- HfPdCu [P4/mmm], (110) surface, 7.1 Å film: vdW-DF-C09 density of electronic states g(E) within roughly 0.2 eV on either side of the Fermi level 0.644 states/eV per atom
- (110) RuNi₄Ga₅ surface [P4/mmm], 4.2 Å film: r2SCAN-L density of electronic states g(E) within roughly 0.2 eV on either side of the Fermi level 0.728 states/eV per atom
- (100) Pt₇Ga₂Sn surface [I4/mmm], 4.0 Å film: DFT (PBEsol) (remark: doubtful) density of electronic states g(E) within roughly 0.2 eV on either side of the Fermi level 0.698 states/eV per atom
- (010) Y₆SbTe₃S₂ surface [C2/m], 18.5 Å film: r2SCAN+rVV10 density of electronic states g(E) within roughly 0.2 eV on either side of the Fermi level 0.496 states/eV per atom
- (010) IrCo₅Al₆ surface [Cmmm], 6.1 Å film: HSE06 hybrid DFT density of electronic states g(E) within roughly 0.2 eV on either side of the Fermi level 0.337 states/eV per atom
- (110) MnPdAl₂ surface [P4/mmm], 8.0 Å film: r2SCAN meta-GGA density of electronic states g(E) within roughly 0.2 eV on either side of the Fermi level 0.400 states/eV per atom, spin polarization around the Fermi energy -37.09 %, largest atomic spin magnetic moment 3.405 Bohr magnetons
- (010) TiNiSi-type TiPtGe surface, 3.9 Å film: DFT-LDA density of electronic states g(E) within roughly 0.2 eV on either side of the Fermi level 1.042 states/eV per atom
- LaYNiCu [Amm2], (010) surface, 3.8 Å film: DFT-LDA density of electronic states g(E) within roughly 0.2 eV on either side of the Fermi level 0.997 states/eV per atom
- (100) Fe₂Pd₈Ag surface [C2/m], 19.8 Å film: DFT (PBEsol) density of electronic states g(E) within roughly 0.2 eV on either side of the Fermi level 0.773 states/eV per atom, spin polarization around the Fermi energy -45.80 %
- Ta₂NbAsP₂, (010) slab, about 15 Å thick ({10-10} on the underlying hexagonal axes), with Mo for the outermost Ta: HSE06 hybrid DFT density of electronic states g(E) within roughly 0.2 eV on either side of the Fermi level 0.338 states/eV per atom
- (010) Mo₆Ag surface [Fmmm], 10.9 Å film: DFT (PBEsol) density of electronic states g(E) within roughly 0.2 eV on either side of the Fermi level 0.766 states/eV per atom
- Mg8Bi [I4/mmm], (001) surface, 8.9 Å film: HSE06 hybrid DFT (remark: doubtful) density of electronic states g(E) within roughly 0.2 eV on either side of the Fermi level 0.432 states/eV per atom
- Ca4RhAu3 [R-3m], (10-10) surface, 7.2 Å film: r2SCAN meta-GGA (remark: doubtful) density of electronic states g(E) within roughly 0.2 eV on either side of the Fermi level 0.317 states/eV per atom
- (101̄1) CaIr₂O₆ surface [P3̄1m], 13.2 Å film: MVS density of electronic states g(E) within roughly 0.2 eV on either side of the Fermi level 0.361 states/eV per atom, spin polarization around the Fermi energy 4.44 %, largest atomic spin magnetic moment 1.080 Bohr magnetons
- CrP₂, (100) slab, about 7 Å thick, with Mo for the outermost Cr: HSE06 hybrid DFT density of electronic states g(E) within roughly 0.2 eV on either side of the Fermi level 0.293 states/eV per atom
- (112̄0) LaAuCu₂ surface [R3m], 4.3 Å film: HSE06 hybrid DFT density of electronic states g(E) within roughly 0.2 eV on either side of the Fermi level 0.353 states/eV per atom
- (100) Ti₄NiBi₂ surface [I4/mcm], 10.5 Å film: HSE06 hybrid DFT density of electronic states g(E) within roughly 0.2 eV on either side of the Fermi level 0.634 states/eV per atom
- Si3C [Cmcm], (001) surface, 6.6 Å film: DFT (PBEsol) density of electronic states g(E) within roughly 0.2 eV on either side of the Fermi level 0.476 states/eV per atom
- (0001) D024 TiPt₃ surface [P6₃/mmc], 11.2 Å film: optB88-vdW density of electronic states g(E) within roughly 0.2 eV on either side of the Fermi level 0.580 states/eV per atom
- (100) Zr₂Te surface [C2/m], 22.8 Å film: HSE06 hybrid DFT density of electronic states g(E) within roughly 0.2 eV on either side of the Fermi level 0.559 states/eV per atom
- LaIrAl₃ [I4mm]: HSE06 hybrid DFT density of electronic states g(E) within roughly 0.2 eV on either side of the Fermi level 0.498 states/eV per atom
- LaFeSi3 [I4mm], (100) surface, 4.1 Å film: PBEsol+SOC density of electronic states g(E) within roughly 0.2 eV on either side of the Fermi level 0.845 states/eV per atom, largest atomic spin magnetic moment 2.128 Bohr magnetons, largest orbital moment magnitude on any atom 0.099 Bohr magnetons
- TiCo [Pnma], (100) surface, 7.8 Å film: r2SCAN meta-GGA density of electronic states g(E) within roughly 0.2 eV on either side of the Fermi level 0.840 states/eV per atom
- VSiTe [P4/nmm]: LDA (VWN) density of electronic states g(E) within roughly 0.2 eV on either side of the Fermi level 0.690 states/eV per atom